First-principles data

formula & system & functional & activation barrier from the adsorbed reactant [eV] & reverse activation barrier from the separately adsorbed products [eV] \\
\hline
formation of HCOO* and H* from HCOOH* on the Ru(0001) slab with Cp preadsorbed at a surface density of 1.3 nm⁻² & 1.59 nm² cell & RPBE//rev-vdW-DF2 & 0.24 & 1.25 \\